Calculations on an adatom of O on free-standing monolayer WSe2 (2H) under 2% biaxial tension with DFT-HSE06 (remark: the same atoms are lower as another defect; not checked against measurements) yield a formation energy when neutral (from O2 gas) of 0.62 eV.

With rev-vdW-DF2, we obtain for Zr on Mo's site beside a vacancy of Te in free-standing monolayer 2H-MoTe2 (remark: not checked against measurements) a formation energy when neutral (from hcp Zr, bcc Mo and solid Te) of 1.30 eV.

With r2SCAN+rVV10, we obtain for Sb on B's site in free-standing monolayer h-BN (remark: depends on the cell's size; a lower bound, as the guest's own compounds aren't counted; not checked against measurements) a formation energy when neutral (B-rich, with Sb from solid Sb) of 4.64 eV and a formation energy when neutral (N-rich, with Sb from solid Sb) of 1.95 eV.

With DFT-HSE06, we obtain for Pb-for-In substitution in a freestanding monolayer of InSe (remark: a lower bound, as the guest's own compounds aren't counted; not checked against measurements) a formation energy when neutral (In-rich, with Pb from fcc Pb) of 1.45 eV and a formation energy when neutral (Se-rich, with Pb from fcc Pb) of 0.16 eV.

With DFT-HSE06, we obtain for C_Se point defect in suspended monolayer 1T-HfSe2 (remark: depends on the cell's size; not checked against measurements) a formation energy when neutral (from graphite and solid Se) of 4.73 eV.

Calculations on S_i (intralayer) in free-standing monolayer 2H-WS2 with r2SCAN+rVV10 (remark: the same atoms are lower as another defect; not checked against measurements) yield a formation energy when neutral (from α-S) of 6.86 eV, a formation energy when neutral (W-rich) of 8.14 eV and a formation energy when neutral (S-rich) of 6.86 eV.

Calculations on Sb_Se point defect in suspended monolayer 1T-PtSe2 with DFT-HSE06 (remark: a hybrid suits the metal reservoir poorly; a lower bound, as the guest's own compounds aren't counted; not checked against measurements) yield a formation energy when neutral (Pt-rich, with Sb from solid Sb) of 0.42 eV and a formation energy when neutral (Se-rich, with Sb from solid Sb) of 1.19 eV.

Calculations on substitutional defect Ag_S in an unsupported 2H-MoS2 sheet one monolayer thick with r2SCAN+rVV10 (remark: not checked against measurements) yield a formation energy when neutral (from fcc Ag and α-S) of 3.47 eV.

With DFT-HSE06, we obtain for O2 at the Se site of a free-standing CdI2-type (1T) SnSe2 monolayer (remark: not checked against measurements) a formation energy when neutral (from O2 gas and solid Se) of -1.85 eV.

With rev-vdW-DF2, we obtain for the Sb adatom on freestanding monolayer β-antimonene (remark: depends on the cell's size; not checked against measurements) a formation energy when neutral (from solid Sb) of 1.29 eV and a formation energy when neutral (with Sb from the monolayer itself) of 1.09 eV.

Calculations on freestanding monolayer 2H-MoSe2 with CN at the Se site with DFT-HSE06 (remark: not checked against measurements) yield a formation energy when neutral (from graphite, N2 gas and solid Se) of 3.56 eV.

Calculations on B on S's site in free-standing monolayer 1T-HfS2 with DFT-HSE06 (remark: depends on the cell's size; a lower bound, as the guest's own compounds aren't counted; not checked against measurements) yield a formation energy when neutral (Hf-rich, with B from α-B) of 3.16 eV and a formation energy when neutral (S-rich, with B from α-B) of 5.81 eV.

Calculations on Zr adatom on a freestanding 1T-phase ZrS2 monolayer with DFT-HSE06 (remark: not checked against measurements) yield a formation energy when neutral (from hcp Zr) of 0.40 eV, a formation energy when neutral (Zr-rich) of 0.40 eV and a formation energy when neutral (S-rich) of 5.69 eV.

Calculations on B_Sn point defect in suspended monolayer 1T-SnS2 with r2SCAN+rVV10 (remark: not checked against measurements) yield a formation energy when neutral (from α-B and α-Sn) of 2.52 eV.

Calculations on F adatom on a freestanding GaS monolayer with DFT-HSE06 (remark: the same atoms are lower as another defect; not checked against measurements) yield a formation energy when neutral (from F2 gas) of -1.48 eV.

With rev-vdW-DF2, we obtain for Ni at the Pd site of monolayer PdS2 in the pentagonal phase (free-standing) (remark: a lower bound, as the guest's own compounds aren't counted; not checked against measurements) a formation energy when neutral (S-rich, with Ni from fcc Ni) of -0.51 eV and a formation energy when neutral (Pd-rich, with Ni from fcc Ni) of 0.07 eV.